rev-vdW-DF2 with spin-orbit coupling gives a 3-layer MoSe2 slab with the stacking sequence AbA-CaC-AbA (sites labeled bottom to top, uppercase for anions, carriers induced equally by top and bottom gates, Fermi-Dirac occupations at 300 K, frozen geometry) (remark: not checked against measurements) a fraction of carriers in layer 1 from the bottom at an electron density of 1×10¹³ cm⁻² of 0.24, a fraction of carriers in layer 2 from the bottom at an electron density of 1×10¹³ cm⁻² of 0.52, a fraction of carriers in layer 3 from the bottom at an electron density of 1×10¹³ cm⁻² of 0.24, a fraction of carriers in layer 1 from the bottom at an electron density of 3×10¹³ cm⁻² of 0.26, a fraction of carriers in layer 2 from the bottom at an electron density of 3×10¹³ cm⁻² of 0.47 and a fraction of carriers in layer 3 from the bottom at an electron density of 3×10¹³ cm⁻² of 0.26.
r2SCAN+rVV10 gives a 3-layer stack of InSe in AbbA BccB AbbA stacking (sites labeled bottom to top, uppercase for anions, carriers induced equally by top and bottom gates, Fermi-Dirac occupations at 300 K, frozen geometry) (remark: not checked against measurements) a fraction of carriers in layer 1 from the bottom at an electron density of 1×10¹³ cm⁻² of 0.30, a fraction of carriers in layer 2 from the bottom at an electron density of 1×10¹³ cm⁻² of 0.40, a fraction of carriers in layer 3 from the bottom at an electron density of 1×10¹³ cm⁻² of 0.30, a fraction of carriers in layer 1 from the bottom at an electron density of 3×10¹³ cm⁻² of 0.32, a fraction of carriers in layer 2 from the bottom at an electron density of 3×10¹³ cm⁻² of 0.35 and a fraction of carriers in layer 3 from the bottom at an electron density of 3×10¹³ cm⁻² of 0.32.
rev-vdW-DF2 with spin-orbit coupling gives a 3-layer stack of WSe2 in AbA BcB CaC stacking (sites lettered from the bottom, anions in capitals, doped by two symmetric gates, carriers at 300 K, atoms held fixed) (remark: not checked against measurements) a fraction of carriers in layer 1 from the bottom at an electron density of 1×10¹³ cm⁻² of 0.39, a fraction of carriers in layer 2 from the bottom at an electron density of 1×10¹³ cm⁻² of 0.43, a fraction of carriers in layer 3 from the bottom at an electron density of 1×10¹³ cm⁻² of 0.18, a fraction of carriers in layer 1 from the bottom at an electron density of 3×10¹³ cm⁻² of 0.38, a fraction of carriers in layer 2 from the bottom at an electron density of 3×10¹³ cm⁻² of 0.39 and a fraction of carriers in layer 3 from the bottom at an electron density of 3×10¹³ cm⁻² of 0.23.
rev-vdW-DF2 with spin-orbit coupling predicts that a 3-layer stack of MoS2 in AbA BcB AbA stacking (sites lettered from the bottom, anions in capitals, doped by two symmetric gates, carriers at 300 K, atoms held fixed) (remark: not checked against measurements) has a fraction of carriers in layer 1 from the bottom at an electron density of 1×10¹³ cm⁻² of 0.32, a fraction of carriers in layer 2 from the bottom at an electron density of 1×10¹³ cm⁻² of 0.36, a fraction of carriers in layer 3 from the bottom at an electron density of 1×10¹³ cm⁻² of 0.32, a fraction of carriers in layer 1 from the bottom at an electron density of 3×10¹³ cm⁻² of 0.34, a fraction of carriers in layer 2 from the bottom at an electron density of 3×10¹³ cm⁻² of 0.31 and a fraction of carriers in layer 3 from the bottom at an electron density of 3×10¹³ cm⁻² of 0.34.